First-principles data

With r2SCAN meta-GGA, we obtain for Ta substituting for Hf in HfTiGe (space group P31m) (1 in 9) an a-axis lattice constant of 7.025 angstrom, a lattice constant c of 3.679 angstrom, an average bond length at the dopant site (11 nearest neighbors) of 2.941 angstrom and a change in cell volume per atom of -1.035 %. With r2SCAN meta-GGA, we obtain for Ge7Si3 (space group Cm, No. 8) an a-axis lattice constant of 13.12 angstrom, a unit-cell edge length b of 3.958 angstrom and a lattice constant c of 9.693 angstrom. Calculations on Cl on the Se site (site 1 of 3) in Nb2W2S5Se3 (space group P1, No. 1) (sublattice concentration 1/6) with r2SCAN+rVV10 yield an a-axis lattice constant of 3.291 angstrom, a unit-cell edge length b of 5.701 angstrom, a lattice constant c of 12.79 angstrom, an average bond length at the dopant site (3 nearest neighbors) of 2.486 angstrom and a change in cell volume per atom of -2.287 %. Calculations on Mg on the Au site in A15 V3Au (sublattice concentration 1/8) with r2SCAN meta-GGA yield an a-axis lattice constant of 4.841 angstrom, an average bond length at the dopant site (12 nearest neighbors) of 2.687 angstrom and a change in cell volume per atom of 0.061 %. Calculations on Y on the Hf site in scheelite HfGeO4 (sublattice concentration 1/4) with r2SCAN meta-GGA yield an a-axis lattice constant of 4.891 angstrom, a lattice constant c of 10.69 angstrom, an average bond length at the dopant site (8 nearest neighbors) of 2.317 angstrom and a change in cell volume per atom of 3.122 %. With r2SCAN meta-GGA, we obtain for Sr3CaAg4 (space group P4/mmm, No. 123) an a-axis lattice constant of 5.449 angstrom and a lattice constant c of 7.678 angstrom. With rev-vdW-DF2, we obtain for Co substituting for C (site 1 of 2) in graphite (C) (space group P63/mmc) (6.25% Co) an a-axis lattice constant of 2.539 angstrom, an average bond length at the dopant site (3 nearest neighbors) of 1.654 angstrom and a change in cell volume per atom of 7.229 %. Calculations on Hf3Zr2N5 (space group Cm, No. 8) with GGA-PBEsol yield an a-axis lattice constant of 5.988 angstrom, a unit-cell edge length b of 3.460 angstrom and a lattice constant c of 14.24 angstrom. With GGA-PBEsol, we obtain for Mn4CuAl5 (space group P4/mmm, No. 123) an a-axis lattice constant of 2.751 angstrom, a lattice constant c of 16.82 angstrom, a crystallographic density D_x of 5.454 g/cm³, a mean nearest-neighbor separation of 2.563 angstrom and a min. internuclear distance of 2.547 angstrom. Calculations on Si on the As site (next to 1 Ga and 3 In) in In2Ga2BAs5 (space group R3m, No. 160) (doped with 5% silicon) with r2SCAN meta-GGA yield an a-axis lattice constant of 4.003 angstrom, a lattice constant c of 50.05 angstrom, an average bond length at the dopant site (4 nearest neighbors) of 2.486 angstrom and a change in cell volume per atom of -0.414 %. With r2SCAN meta-GGA, we obtain for CaPdAs (space group Amm2, No. 38) (remark: doubtful: the k-mesh, or the interpolation on it, may be too coarse) an a-axis lattice constant of 4.118 angstrom. With rVV10, we obtain for W3MoS5Te3 (space group P3m1, No. 156) an a-axis lattice constant of 3.344 angstrom and a lattice constant c of 26.37 angstrom.